Calculated properties

Formula  Case  Theory  Remark  Result
dried a-SiO₂ with strained, exposed Si atoms and 1.4 free OH groups per nm²  F atom (in F5W; bonded to W; one of 5 alike) of reacted WF6 (split into F5W (on O) and F (on Si)), 0.69 nm⁻² coverage  r2SCAN+rVV10  one small patch, and a learned potential made the glass; the surface is metastable, as it has a lower form; other products may be lower  bond length F-W 1.84 Å; height above the adsorbate-free surface's top heavy atom 1.7 Å
amorphous Si3N4 with 4.3 NH2 and 4.3 NH per nm²  F atom (bonded to W, and to Si of the surface) of intact adsorbed WF6, coverage 0.86 per nm²  r2SCAN+rVV10  one small patch, and a learned potential made the glass; the surface is metastable, as it has a lower form; partly dissociated, with a bond stretched by over 18%  bond length F-W 2.27 Å; bond length F-Si (to the surface) 1.81 Å; height above the adsorbate-free surface's top heavy atom -0.2 Å
clean Rh(111) surface  F atom (bonded to W; one of 3 alike) of intact adsorbed WF6, 1.01 nm⁻² coverage  r2SCAN+rVV10  -  bond length F-W 1.87 Å; height above the adsorbate-free surface's top heavy atom 2.9 Å
hydroxylated α-Al2O3(0001), with 15.3 bridging OH per nm²  F atom (in F5W; bonded to W) of the adsorbed product of the step O-H* + WF6 → O-WF5* + HF, coverage 0.73 per nm²  r2SCAN+rVV10  the product may have lower forms  bond length F-W 1.89 Å; height above the adsorbate-free surface's top heavy atom 4.2 Å
bare (101̄0) face of AlN  F atom (in F4W; bonded to W, and to Al of the surface; one of 2 alike) of reacted WF6 (split into F4W (on Al and N) and 2 × F (on Al)), 1.08 nm⁻² coverage  r2SCAN+rVV10  other products may be lower  bond length F-W 2.26 Å; bond length F-Al (to the surface) 1.71 Å; height above the adsorbate-free surface's top heavy atom 1.6 Å
bare, unpassivated amorphous InGaZnO₄  F atom (bonded to W; one of 4 alike) of intact adsorbed WF6, 0.86 nm⁻² coverage  r2SCAN+rVV10  one small patch, and a learned potential made the glass; partly dissociated, with a bond stretched by over 18%; a bond of the surface opens  bond length F-W 1.84 Å; height above the adsorbate-free surface's top heavy atom 2.3 Å
a-HfO₂ functionalized with OH at 6.7 groups/nm²  F atom (bonded to W, and to Hf of the surface) of intact adsorbed WF6, 0.84 nm⁻² coverage  r2SCAN+rVV10  one small patch, and a learned potential made the glass; partly dissociated, with a bond stretched by over 18%; a bond of the surface opens  bond length F-W 2.18 Å; bond length F-Hf (to the surface) 2.13 Å; height above the adsorbate-free surface's top heavy atom -1.8 Å
bare (100) face of TiN  F atom (bonded to W; one of 2 alike) of intact adsorbed WF6, 0.86 nm⁻² coverage  r2SCAN+rVV10  -  bond length F-W 1.89 Å; height above the adsorbate-free surface's top heavy atom 3.9 Å